Computed values

r²SCAN run on tetragonal Zr2GeAs3 [P-4m2, tetragonal] finished: mean Bader charge (Zr) = 1.68 e, mean Bader charge (Ge) = -0.33 e, mean Bader charge (As) = -1.01 e
r²SCAN run on cubic GdNiSb finished: mean Bader charge (Gd) = 1.48 e, mean Bader charge (Ni) = -0.65 e, mean Bader charge (Sb) = -0.82 e
r2SCAN+rVV10 run on NpH2F4 [P2/m] finished: mean Bader charge (Np) = 2.82 e, mean Bader charge (H) = 0.01 e, mean Bader charge (F) = -0.71 e
r²SCAN run on Ni5Ge3 [Cmmm] finished: mean Bader charge (Ni) = -0.08 e, mean Bader charge (Ge) = 0.14 e
r²SCAN run on tetragonal Fe2AlB2 [P4/mbm, tetragonal] finished: mean Bader charge (Fe) = -0.04 e, mean Bader charge (Al) = 2.23 e, mean Bader charge (B) = -1.07 e
r²SCAN run on La4CuAl3O12 [Im-3m] finished: mean Bader charge (La) = 2.16 e, mean Bader charge (Cu) = 1.51 e, mean Bader charge (Al) = 2.59 e, mean Bader charge (O) = -1.49 e
r²SCAN run on orthorhombic Mo2CrIr5 [Amm2, orthorhombic] finished: mean Bader charge (Mo) = 0.95 e, mean Bader charge (Cr) = 1.02 e, mean Bader charge (Ir) = -0.58 e
r²SCAN run on triclinic Ag2InSn2 [P-1, triclinic] finished: mean Bader charge (Ag) = -0.25 e, mean Bader charge (In) = 0.36 e, mean Bader charge (Sn) = 0.07 e
r²SCAN run on tetragonal VPd5Zn4 [P4/mmm, tetragonal] finished: mean Bader charge (V) = 1.04 e, mean Bader charge (Pd) = -0.57 e, mean Bader charge (Zn) = 0.46 e
r²SCAN run on rhombohedral LaCoNi2Ga4 [R-3m, rhombohedral] finished: mean Bader charge (La) = 1.42 e, mean Bader charge (Co) = -0.19 e, mean Bader charge (Ni) = -0.54 e, mean Bader charge (Ga) = -0.04 e
r²SCAN run on monoclinic Ti4V2In3N3 [C2/c, monoclinic] finished: mean Bader charge (Ti) = 1.45 e, mean Bader charge (V) = 1.08 e, mean Bader charge (In) = -0.76 e, mean Bader charge (N) = -1.89 e
r²SCAN run on YAsO3 [R3m] finished: mean Bader charge (Y) = 2.28 e, mean Bader charge (As) = 1.73 e, mean Bader charge (O) = -1.34 e